Computed values

Ba2Sr3Ga5Sn [P-6m2], As substituting for Sn, 1 in 4 by r2SCAN+SOC (remark: doubtful) => electronic DOS in a window of about ±0.4 eV centered on the Fermi energy 0.265 states/eV per atom
cubic Pt$_{7}$Ir [Fm$\bar{3}$m] by r2SCAN+SOC => electronic DOS in a window of about ±0.4 eV centered on the Fermi energy 1.359 states/eV per atom
tetragonal Ga$_{4}$YLa$_{3}$ [P4/mmm], neutral La vacancy (8-fold site), cell size N$_{atoms}$ = 32 by vdW-DF2 => electronic DOS in a window of about ±0.4 eV centered on the Fermi energy 0.745 states/eV per atom
gamma-CuTi-type AgTi, Cu at the Ag position, site fraction 1/16 by DFT-LDA => electronic DOS in a window of about ±0.4 eV centered on the Fermi energy 0.609 states/eV per atom
hexagonal Ta$_{4}$SbS$_{7}$ [P$\bar{6}$m2], pair arrangement: intermediate by r2SCAN+D3(BJ) => electronic DOS in a window of about ±0.4 eV centered on the Fermi energy 0.481 states/eV per atom, E$_{int}$ of the pair (< 0 for attraction) -0.115 eV
orthorhombic PdLa$_{3}$ [Cmcm] by DFT (PBEsol) => electronic DOS in a window of about ±0.4 eV centered on the Fermi energy 1.281 states/eV per atom
trigonal Zn$_{6}$Au$_{3}$Ca$_{2}$ [P31m], neutral Au self-interstitial, cell size N$_{atoms}$ = 33 by optB88-vdW => electronic DOS in a window of about ±0.4 eV centered on the Fermi energy 0.387 states/eV per atom
cubic InMg$_{7}$ [Fm$\bar{3}$m], Ga at the In position, site fraction 1/8 by HSE06 hybrid DFT (remark: doubtful) => electronic DOS in a window of about ±0.4 eV centered on the Fermi energy 0.359 states/eV per atom
CaGeN [P4/nmm], neutral Ca vacancy, 24-atom cell by optB88-vdW => electronic DOS in a window of about ±0.4 eV centered on the Fermi energy 0.180 states/eV per atom
monoclinic Ag$_{15}$Pt$_{19}$Zn$_{2}$ [Cm], pair arrangement: intermediate by HSE06 hybrid DFT => electronic DOS in a window of about ±0.4 eV centered on the Fermi energy 0.507 states/eV per atom
tetragonal In$_{2}$AgAu$_{7}$Sb$_{2}$ [I4/mmm] by SOGGA11 => electronic DOS in a window of about ±0.4 eV centered on the Fermi energy 0.386 states/eV per atom
hexagonal In$_{3}$Hf$_{5}$ [P6$_{3}$/mcm], W at the Hf position (8-fold site), site fraction 1/20 by r2SCAN meta-GGA => electronic DOS in a window of about ±0.4 eV centered on the Fermi energy 0.697 states/eV per atom
RuCu8Al3 [P3m1], neutral Al vacancy (next to 13 Cu and 1 Ru), 48-atom cell by rMS-RPBEl => electronic DOS in a window of about ±0.4 eV centered on the Fermi energy 0.350 states/eV per atom
orthorhombic AlGaAu$_{2}$Ba [Cmme], Ni at the Au position (4-fold site), site fraction 1/12 by HSEsol => electronic DOS in a window of about ±0.4 eV centered on the Fermi energy 0.449 states/eV per atom
Nb4WMo5 [P4/mmm], neutral Mo vacancy (site 1 of 3), 40-atom cell by r2SCAN meta-GGA => electronic DOS in a window of about ±0.4 eV centered on the Fermi energy 0.648 states/eV per atom
trigonal Pt$_{2}$Ti$_{2}$SSe$_{7}$ [P3m1], neutral Pt vacancy (site 2 of 2), cell size N$_{atoms}$ = 36 by HSE06+D3(BJ) (remark: doubtful: the average over energy may be far from the value at the Fermi level itself, and can even change the other way) => electronic DOS in a window of about ±0.4 eV centered on the Fermi energy 0.153 states/eV per atom